First-principles data

We ran LAK on r²SCAN geometries on an O atom (bonded to 2 In and 1 Ga; 2.03 Å from the defect) at interstitial H (charge +1; as a hydroxyl; nearest metals Zn at 2.6 Å, In at 2.6 Å, In at 2.7 Å, In at 2.7 Å and In at 2.8 Å) in amorphous In-Ga-Zn oxide (In:Ga:Zn = 5:1:3) (remark: such values missed their lab check; a learned potential made the glass) and found that its quadrupole coupling C_Q of ¹⁷O is 4.45 MHz.
When one adsorbed Cl atom on an W(100) substrate is calculated with transition-state theory on r²SCAN+rVV10 (remark: this method missed its lab check on barriers; a lower route may have been missed; the slab's magnetism may be an artefact), the rate per path of hopping in the easiest direction (25 °C) is 2.2e+06 s⁻¹, the rate per path of hopping in the easiest direction (100 °C) is 4.3e+07 s⁻¹, the rate per path of hopping in the easiest direction (250 °C) is 1.2e+09 s⁻¹ and the rate per path of hopping in the easiest direction (400 °C) is 8.1e+09 s⁻¹.